Computed values

Formula	Theory	Remark	Result
SiTiO₄/InGaP₂ heterojunction	r2SCAN with hybrid band edges	a learned potential made the glass; this method failed its lab check	conduction band offset (insulator minus the semiconductor) 1.81 eV; valence band offset (barrier for holes from the semiconductor into the insulator) 3.028 eV
Pm-3m TiRu(100) on R-3m KPrTe2(10-14)	r2SCAN+rVV10 with HSE06 band edges	this method failed a lab check: a barrier's change between two metals on one substrate; 4f levels left out	Schottky barrier to the conduction band 0.45 eV; Schottky barrier to the valence band 1.15 eV
Al0.9375Ga0.0625As/In0.3125Al0.625Ga0.0625As on Al0.9375Ga0.0625As(001)	HSE06 + spin-orbit coupling	-	E_c(second layer) - E_c(first layer) 0.102 eV; E_v(first layer) - E_v(second layer) -0.301 eV; calculated band gap E_g of the first layer 1.990 eV; calculated band gap E_g of the second layer 1.791 eV
iridium oxide (100) [P4₂/mnm]/RbDyO₂(0001) [R3̄m] stack	r2SCAN+rVV10 with HSE06 band edges	this method failed a lab check: a barrier's change between two metals on one substrate; 4f levels left out	Schottky barrier to the conduction band 4.30 eV; Schottky barrier to the valence band 0.73 eV
Os3Co on amorphous SiO2	r2SCAN	a learned potential made the glass	metal gate effective work function 4.544 eV; work function of the separated electrode 4.884 eV; unrelaxed work of adhesion 0.829 J/m^2
rubidium sulfide (110) [Fm3̄m]/Sr₃GaN₃(101̄1) [P6₃/m] interface	r2SCAN+rVV10	-	ideal work of separation 0.72 J/m^2; smallest cross-interface atomic separation 2.77 Å; interface dipole 0.11 eV
ScGa2 on 6H-SiC(000-1)	r2SCAN	-	specific interface energy γ_i 1.53 J/m^2
rhodium(111)/palladium monosilicide (111) interface	r2SCAN+rVV10	-	vertical distance across the interface 1.72 Å